Compound	Symmetry	Theory	Mean electron mass [electron masses]
ScIn2GaAl2N6	Cm	r2SCAN meta-GGA	0.24